## a 2-atom Mg cluster on bare α-Al2O3(0001), lowest form found, unreacted with the surface
DFT-PBEsol results
remark: the same calculation in r2SCAN+rVV10 missed its lab check
cluster binding energy per atom vs. separated adatoms on the surface (positive = bound): -0.03 eV
ΔE for detaching one adatom to infinite separation on the surface: -0.07 eV
energy per atom above the bulk-metal reference: 0.46 eV
energy released per atom on forming the adsorbed cluster from free gas-phase atoms (positive if exothermic): 1.26 eV

## 6-atom platinum nucleus on the surface of monolayer MoS₂, most stable structure located, not reacted with the substrate
r²SCAN+rVV10 results
remark: this method missed its lab check
cluster binding energy per atom vs. separated adatoms on the surface (positive = bound): 1.08 eV
ΔE for detaching one adatom to infinite separation on the surface: 1.65 eV
energy per atom above the bulk-metal reference: 1.92 eV
energy released per atom on forming the adsorbed cluster from free gas-phase atoms (positive if exothermic): 4.19 eV
energy cost of dividing into two surface-bound clusters with 4 and 2 atoms: 2.49 eV
energy cost of dividing into two surface-bound clusters with 3 and 3 atoms: 3.19 eV

## a 4-atom Rh cluster on Cu(111), lowest form found, unreacted with the surface
DFT-PBEsol results
remark: the same calculation in r2SCAN+rVV10 missed its lab check
cluster binding energy per atom vs. separated adatoms on the surface (positive = bound): 1.02 eV
ΔE for detaching one adatom to infinite separation on the surface: 1.59 eV
energy per atom above the bulk-metal reference: 1.48 eV
energy released per atom on forming the adsorbed cluster from free gas-phase atoms (positive if exothermic): 5.20 eV
energy cost of dividing into two surface-bound clusters with 2 and 2 atoms: 2.00 eV

## clean MgO(100) surface with an adsorbed Mo_2 cluster, most stable structure located, not reacted with the substrate
HSE06+D3(BJ)//r²SCAN+rVV10 results
remark: the same calculation in r2SCAN+rVV10 missed its lab check
cluster binding energy per atom vs. separated adatoms on the surface (positive = bound): 1.36 eV
ΔE for detaching one adatom to infinite separation on the surface: 2.73 eV
energy released per atom on forming the adsorbed cluster from free gas-phase atoms (positive if exothermic): 2.21 eV

## a 5-atom Mn cluster on bare TiN(111), ending in Ti, lowest form found, unreacted with the surface
RPBE results
remark: the same calculation in r2SCAN+rVV10 missed its lab check; the program warned about an electronic state; the slab's magnetism may be an artefact
cluster binding energy per atom vs. separated adatoms on the surface (positive = bound): 0.21 eV
ΔE for detaching one adatom to infinite separation on the surface: 0.10 eV

## a 6-atom Ru cluster on W(110), lowest form found, unreacted with the surface
r²SCAN+rVV10 results
remark: this method missed its lab check
cluster binding energy per atom vs. separated adatoms on the surface (positive = bound): 0.03 eV
ΔE for detaching one adatom to infinite separation on the surface: -0.02 eV
energy per atom above the bulk-metal reference: 0.03 eV
energy released per atom on forming the adsorbed cluster from free gas-phase atoms (positive if exothermic): 6.64 eV
energy cost of dividing into two surface-bound clusters with 4 and 2 atoms: 0.14 eV
energy cost of dividing into two surface-bound clusters with 3 and 3 atoms: 0.06 eV

## Ta(110)-supported Mo3 cluster, most stable structure located, not reacted with the substrate
r²SCAN+rVV10 results
remark: this method missed its lab check
cluster binding energy per atom vs. separated adatoms on the surface (positive = bound): 0.37 eV
ΔE for detaching one adatom to infinite separation on the surface: 0.64 eV
energy per atom above the bulk-metal reference: 0.77 eV
energy released per atom on forming the adsorbed cluster from free gas-phase atoms (positive if exothermic): 5.22 eV

## Mo 2-atom cluster on dimerized Si(100)-(2×1) carrying a single H on every dimer atom, lowest energy found, reactions with the surface allowed
DFT-PBEsol results
remark: the same calculation in r2SCAN+rVV10 missed its lab check; an atom lies within the surface; it reacts with the surface, and a lower structure may well be missing
cluster binding energy per atom vs. separated adatoms on the surface (positive = bound): 0.43 eV

## 2-atom Ir cluster on Ru(0001), with a full layer of H in fcc hollows, lowest energy found, reactions with the surface allowed
RPBE results
remark: the same calculation in r2SCAN+rVV10 missed its lab check; it reacts with the surface, and a lower structure may well be missing
cluster binding energy per atom vs. separated adatoms on the surface (positive = bound): 0.42 eV
energy per atom above the bulk-metal reference: 1.12 eV
energy released per atom on forming the adsorbed cluster from free gas-phase atoms (positive if exothermic): 5.41 eV

## Ag_5 cluster on α-cristobalite SiO₂(101) with 4.9 single silanols per nm², most stable structure located, not reacted with the substrate
DFT-PBEsol results
remark: the same calculation in r2SCAN+rVV10 missed its lab check; the flat form isn't level
cluster binding energy per atom vs. separated adatoms on the surface (positive = bound): 1.38 eV
energy per atom above the bulk-metal reference: 1.48 eV
energy released per atom on forming the adsorbed cluster from free gas-phase atoms (positive if exothermic): 1.61 eV
energy cost of dividing into two surface-bound clusters with 3 and 2 atoms: 1.39 eV

## a 3-atom Au cluster on graphene, lowest form found, unreacted with the surface
rev-vdW-DF2 results
remark: the same calculation in r2SCAN+rVV10 missed its lab check
cluster binding energy per atom vs. separated adatoms on the surface (positive = bound): 1.17 eV
ΔE for detaching one adatom to infinite separation on the surface: 1.09 eV
energy per atom above the bulk-metal reference: 1.82 eV
energy released per atom on forming the adsorbed cluster from free gas-phase atoms (positive if exothermic): 1.55 eV

## a 6-atom W cluster on monolayer 1T-HfS2, lowest form found, unreacted with the surface
r²SCAN+rVV10 results
remark: this method missed its lab check; rests on an intact structure that is metastable against reacting with the surface
cluster binding energy per atom vs. separated adatoms on the surface (positive = bound): 0.99 eV
ΔE for detaching one adatom to infinite separation on the surface: 2.17 eV
energy per atom above the bulk-metal reference: 3.02 eV
energy released per atom on forming the adsorbed cluster from free gas-phase atoms (positive if exothermic): 5.33 eV
energy cost of dividing into two surface-bound clusters with 4 and 2 atoms: 4.44 eV
energy cost of dividing into two surface-bound clusters with 3 and 3 atoms: 4.46 eV

## a 4-atom Mo cluster on Pt(111), lowest form found, unreacted with the surface
RPBE results
remark: the same calculation in r2SCAN+rVV10 missed its lab check
cluster binding energy per atom vs. separated adatoms on the surface (positive = bound): 0.42 eV
ΔE for detaching one adatom to infinite separation on the surface: 0.52 eV
energy per atom above the bulk-metal reference: 0.93 eV
energy released per atom on forming the adsorbed cluster from free gas-phase atoms (positive if exothermic): 4.72 eV
energy cost of dividing into two surface-bound clusters with 2 and 2 atoms: 1.22 eV

## 6-atom Au cluster on the bare m-HfO₂(-111) surface, most stable structure located, not reacted with the substrate
DFT-PBEsol results
remark: the same calculation in r2SCAN+rVV10 missed its lab check; rests on an intact structure that is metastable against reacting with the surface
cluster binding energy per atom vs. separated adatoms on the surface (positive = bound): 1.42 eV
ΔE for detaching one adatom to infinite separation on the surface: 2.13 eV
energy per atom above the bulk-metal reference: 1.07 eV
energy released per atom on forming the adsorbed cluster from free gas-phase atoms (positive if exothermic): 2.67 eV
energy cost of dividing into two surface-bound clusters with 4 and 2 atoms: 0.91 eV
energy cost of dividing into two surface-bound clusters with 3 and 3 atoms: 2.29 eV

## Ag(111)-supported Pt5 cluster, most stable structure located, not reacted with the substrate
RPBE results
remark: the same calculation in r2SCAN+rVV10 missed its lab check; a larger cell may hold a lower, longer shape; rests on an intact structure that is metastable against reacting with the surface
cluster binding energy per atom vs. separated adatoms on the surface (positive = bound): 0.66 eV
ΔE for detaching one adatom to infinite separation on the surface: 1.07 eV
energy per atom above the bulk-metal reference: 0.98 eV
energy released per atom on forming the adsorbed cluster from free gas-phase atoms (positive if exothermic): 3.85 eV
energy cost of dividing into two surface-bound clusters with 3 and 2 atoms: 1.33 eV

## 4-atom antimony nucleus on the surface of monolayer WSe₂, most stable structure located, not reacted with the substrate
HSE06+D3(BJ)//r²SCAN+rVV10 results
remark: the same calculation in r2SCAN+rVV10 missed its lab check
cluster binding energy per atom vs. separated adatoms on the surface (positive = bound): 2.09 eV
energy released per atom on forming the adsorbed cluster from free gas-phase atoms (positive if exothermic): 2.58 eV
energy cost of dividing into two surface-bound clusters with 2 and 2 atoms: 3.25 eV

## clean TiC(100) surface with an adsorbed Ti_4 cluster, most stable structure located, not reacted with the substrate
DFT-PBEsol results
remark: the same calculation in r2SCAN+rVV10 missed its lab check; rests on an intact structure that is metastable against reacting with the surface
cluster binding energy per atom vs. separated adatoms on the surface (positive = bound): 0.55 eV
ΔE for detaching one adatom to infinite separation on the surface: 0.66 eV
energy per atom above the bulk-metal reference: 0.73 eV
energy released per atom on forming the adsorbed cluster from free gas-phase atoms (positive if exothermic): 5.10 eV
energy cost of dividing into two surface-bound clusters with 2 and 2 atoms: 1.10 eV

## a 4-atom Ru cluster on bare cubic TaN(100), distorted, lowest form found, unreacted with the surface
r²SCAN+rVV10 results
remark: this method missed its lab check; rests on an intact structure that is metastable against reacting with the surface; the program warned about an electronic state; the slab's magnetism may be an artefact; a soft, vacancy-free slab, unlike the real crystal
cluster binding energy per atom vs. separated adatoms on the surface (positive = bound): 0.53 eV
ΔE for detaching one adatom to infinite separation on the surface: 0.84 eV

## clean TaC(100) surface with an adsorbed Ag_4 cluster, most stable structure located, not reacted with the substrate
RPBE results
remark: the same calculation in r2SCAN+rVV10 missed its lab check
cluster binding energy per atom vs. separated adatoms on the surface (positive = bound): 0.37 eV
ΔE for detaching one adatom to infinite separation on the surface: 0.85 eV
energy per atom above the bulk-metal reference: 0.48 eV
energy released per atom on forming the adsorbed cluster from free gas-phase atoms (positive if exothermic): 1.54 eV
energy cost of dividing into two surface-bound clusters with 2 and 2 atoms: 0.97 eV

## 5-atom Ag cluster on bare β-Mo₂N(001), most stable structure located, not reacted with the substrate
DFT-PBEsol results
remark: the same calculation in r2SCAN+rVV10 missed its lab check
cluster binding energy per atom vs. separated adatoms on the surface (positive = bound): 0.13 eV
ΔE for detaching one adatom to infinite separation on the surface: 0.49 eV
energy per atom above the bulk-metal reference: 0.06 eV
energy released per atom on forming the adsorbed cluster from free gas-phase atoms (positive if exothermic): 3.03 eV

## Rh(111)-supported Ni5 cluster, most stable structure located, not reacted with the substrate
RPBE results
remark: the same calculation in r2SCAN+rVV10 missed its lab check
cluster binding energy per atom vs. separated adatoms on the surface (positive = bound): 0.42 eV
ΔE for detaching one adatom to infinite separation on the surface: 0.73 eV
energy per atom above the bulk-metal reference: 0.51 eV
energy released per atom on forming the adsorbed cluster from free gas-phase atoms (positive if exothermic): 3.62 eV
energy cost of dividing into two surface-bound clusters with 3 and 2 atoms: 0.93 eV

## Mo(110)-supported Ir6 cluster, most stable structure located, not reacted with the substrate
RPBE results
remark: the same calculation in r2SCAN+rVV10 missed its lab check
cluster binding energy per atom vs. separated adatoms on the surface (positive = bound): 0.17 eV
ΔE for detaching one adatom to infinite separation on the surface: 0.22 eV
energy per atom above the bulk-metal reference: -0.33 eV
energy released per atom on forming the adsorbed cluster from free gas-phase atoms (positive if exothermic): 6.86 eV
energy cost of dividing into two surface-bound clusters with 4 and 2 atoms: 0.58 eV
energy cost of dividing into two surface-bound clusters with 3 and 3 atoms: 0.62 eV

## 6-atom Al cluster on bare β-Si₃N₄(0001), most stable structure located, not reacted with the substrate
DFT-PBEsol results
remark: the same calculation in r2SCAN+rVV10 missed its lab check; the surface is metastable, as it has a lower form; the flat form isn't level
cluster binding energy per atom vs. separated adatoms on the surface (positive = bound): -0.32 eV
ΔE for detaching one adatom to infinite separation on the surface: -0.03 eV
energy per atom above the bulk-metal reference: -0.74 eV
energy released per atom on forming the adsorbed cluster from free gas-phase atoms (positive if exothermic): 4.55 eV
energy cost of dividing into two surface-bound clusters with 3 and 3 atoms: -0.69 eV

## 5-atom aluminum nucleus on the surface of monolayer WS₂, most stable structure located, not reacted with the substrate
r²SCAN+rVV10 results
remark: this method missed its lab check; a larger cell may hold a lower, longer shape
cluster binding energy per atom vs. separated adatoms on the surface (positive = bound): 1.03 eV
ΔE for detaching one adatom to infinite separation on the surface: 1.33 eV
energy per atom above the bulk-metal reference: 1.61 eV
energy released per atom on forming the adsorbed cluster from free gas-phase atoms (positive if exothermic): 2.13 eV
energy cost of dividing into two surface-bound clusters with 3 and 2 atoms: 2.38 eV